DFT results

1. LaInZnTe3 (space group Cmcm), B replacing Zn, 1 out of 6: r2SCAN lattice constant a 4.469 Å, lattice constant b 15.08 Å, lattice constant c 12.18 Å, mean distance from the doped site to its 4 nearest neighbours 2.369 Å, change in volume per atom -0.407 %
2. MnRhPtAl (space group F-43m): WC (remark: doubtful: it includes the strain energy of another functional's geometry) formation energy -0.63 eV/atom
3. MgNi5 (space group Cmmm): PBEsol formation energy -0.02 eV/atom
4. ZrAu (space group P4/nmm), (110)-oriented surface, 12.4 Å slab: PBEsol computed band gap 0.00 eV
5. ZrPd6Bi (space group P4/mmm), Sb replacing Bi, 1 out of 4: r2SCAN lattice constant a 4.034 Å, lattice constant c 8.116 Å, mean distance from the doped site to its 12 nearest neighbours 2.865 Å, change in volume per atom -0.745 %
6. ordered Zn2MgIn0.25Ga0.75 (space group P-1): r2SCAN density of states within about 0.4 eV of the Fermi level 0.311 states/eV per atom, energy of mixing from Zn2GaMg and Zn2InMg in the C2/m structure 7.199 meV/atom
7. CsSiTe3 (space group Cc), Bi replacing Te (site 2 of 6), 1 out of 24: MS0 (remark: doubtful: it includes the strain energy of another functional's geometry) substitution energy 0.99 eV
8. LaCr4Al8 (space group C2/m), Cd replacing Al (14-fold site), 1 out of 16: PBEsol lattice constant a 10.35 Å, lattice constant b 8.995 Å, lattice constant c 5.019 Å, mean distance from the doped site to its 14 nearest neighbours 2.950 Å, change in volume per atom 1.499 %